{"compound": "hydroxylated β-Ga2O3(010), with 5.8 terminal OH and 5.8 bridging OH per nm²", "system": "reaction OH* + NH3 → NH2* + H2O (surface group's replacement), 1.37 nm² cell", "method": "r²SCAN+rVV10", "transition-state interatomic distance of the H–O bond made in the reaction [Å]": 1.11, "transition-state interatomic distance of the Ga–N bond made in the reaction [Å]": 1.95, "R(N-H) in the transition-state geometry, bond broken [Å]": 1.45, "R(Ga-O) in the transition-state geometry, bond broken [Å]": 2.24, "lower bound on the imaginary frequency of the transition state [cm⁻¹]": 447}
{"compound": "monoclinic zirconium oxide", "system": "substitutional vanadium impurity at the Zr site, charge 0, spin 1/2, about C1 symmetry, nucleus: O with 1 V at 1.87 Å and 2 Zr at 2.09 to 2.18 Å, 1.87 Å from the atom with the most spin", "method": "HSE", "isotropic hyperfine parameter a for ¹⁷O [MHz]": 4.30, "¹⁷O anisotropic hfi parameter (A∥ − a)/2 [MHz]": -6.36, "¹⁷O quadrupole coupling constant [MHz]": -2.43, "EFG asymmetry (Vxx − Vyy)/Vzz": 0.44, "local spin population from Voronoi analysis [electrons]": 0.014, "s-orbital spin population in the atom's PAW sphere [electrons]": -0.001}
{"compound": "CH₂OH adsorbed on Mo(110) already carrying 8.9 Cl adatoms per square nanometre", "system": "supercell area of 1.12 nm²", "method": "rev-vdW-DF2", "remark": "the layer rearranges into a higher form than its reference, and a lower one may exist", "net Bader charge of the adsorbate [e]": -0.36, "ΔWF on adsorption [eV]": -0.16, "highest harmonic wavenumber of the adsorbate [cm⁻¹]": 3367}
{"compound": "β-ZrF₄ (100) surface", "system": "ligand transfer F* + Al(CH3)3 → CH3* + AlF(CH3)2, which hands CH3 to a top Zr atom (originally bonded to 6 F; already with 1 CH3 in place of as many F), 1.54 nm² supercell", "method": "HSE06-D3(BJ)//r²SCAN+rVV10", "remark": "r2SCAN+rVV10 missed its lab check on barriers; a lower path may exist", "activation barrier relative to the adsorbed state [eV]": 0.57, "transition-state energy relative to the separated reactants [eV]": -0.51, "ETS − E_products(ads) [eV]": 0.10}